Compound & Space group & Case & Method & Remark & Result \\
\hline
ordered Mg$_{0.75}$Zn$_{0.25}$O & Pmm2 & Li$_{Mg}$ defect (site 3 of 3), biaxially strained by +0.75% in (010) (hexagonal {0001}), doped with 8.33% lithium & DFT (PBEsol) & - & length of lattice vector a 3.518 Å; b 4.173 Å; c-axis lattice parameter 6.070 Å; mean dopant-site bond length (CN = 5) 2.108 Å; relative change in volume per atom -0.826 % \\
galena (PbS) & Fm-3m & (110) surface, 12.5 Å film & r²SCAN+rVV10 & doubtful: it includes the strain energy of another functional's geometry & γ$_{surf}$ 0.48 J m-2 \\